Computed values

Crystal  System  Functional  Remark  +2/+1 trap level above the In$_{0.5}$Ga$_{0.5}$As valence band edge [eV]  +1/0 trap level above the In$_{0.5}$Ga$_{0.5}$As valence band edge [eV]  0/-1 trap level above the In$_{0.5}$Ga$_{0.5}$As valence band edge [eV]
an O vacancy with added N near the interface of Al2O3 on In0.5Ga0.5As(110)  0.3 Å into the amorphous Al2O3 from interface 1, the upper (110) face of In0.5Ga0.5As against Al2O3  TASK  one site in one model; one charge is only metastable; includes a wider rearrangement of the stack; the same calculation in HSE06 missed its lab check  -1.64  -0.35  0.90